Task: estimate the r2SCAN+rVV10 result for an unsupported ultrathin film of rutile-phase TiO$_2$ (P42/mnm) consisting of 6 cation planes parallel to (100) (2×2 cell (54 Å²), 1 O on each side, each exchanged for 2 Cl) (remark: not checked against measurements).
Answer: σ$_{surf}$ along the 5.90 Å cell vector (tension-positive convention) -0.19 N/m, surface stress component perpendicular to the 5.90 Å axis (positive in tension) -1.33 N/m and abs. shear surface stress (along the 5.90 Å cell axis) 0.07 N/m